Formula & Case & Functional & Remark & ΔE$_{vac}$(doped) − ΔE$_{vac}$(undoped) with ΔE$_{vac}$ taken as positive minus negative polar face [eV] \\
\hline
a free-standing (001) film of 6 cation layers cut from polar orthorhombic (Pca21) HfO2 & polar axis c, 1×2 cell, with 2 × (OH⁻ added on the positive face and H⁺ added on the negative face), doped with 2 Al for Hf and 1 O vacancy per 52 Å² cell, dopants in the middle layers & r2SCAN+rVV10 & not checked against measurements; the doped film is only metastable; sensitive to the arrangement of H; its sign can depend on which middle layer the dopants took & -0.41 \\
vacuum-separated Hf$_{0.5}$Zr$_{0.5}$O$_2$ (001) slab containing 6 cation planes and constructed from the non-centrosymmetric orthorhombic structure (space group Pca2_1) & polar axis c, Hf and Zr in alternate planes, 1×2 cell, with 2 × (OH⁻ added on the positive face and H⁺ added on the negative face), doped with 1 Sr for Hf and 1 O vacancy per 53 Å² cell, dopants in the outermost cation layer at the polarization's positive face & r2SCAN+rVV10 & not checked against measurements; includes a lasting rearrangement of the host; sensitive to the arrangement of H & 0.56 \\
a free-standing (001) film of 6 cation layers cut from polar orthorhombic (Pca21) Hf0.5Zr0.5O2 & polar axis c, Hf and Zr in alternate planes, 1×2 cell, with 2 × (OH⁻ added on the positive face and H⁺ added on the negative face), doped with 2 N for O and 1 O vacancy per 53 Å² cell, dopants in the outermost cation layer at the polarization's positive face & r2SCAN+rVV10 & not checked against measurements; includes a lasting rearrangement of the host; sensitive to the arrangement of H & 0.36 \\
a free-standing (001) film of 6 cation layers cut from polar orthorhombic (Pca21) HfO2 & polar axis c, 1×2 cell, with 2 × (OH⁻ added on the positive face and H⁺ added on the negative face), doped with 1 Si for Hf per 52 Å² cell, dopants in the outermost cation layer at the polarization's positive face & r2SCAN on r2SCAN+rVV10 geometries & not checked against measurements; sensitive to the arrangement of H & -0.24 \\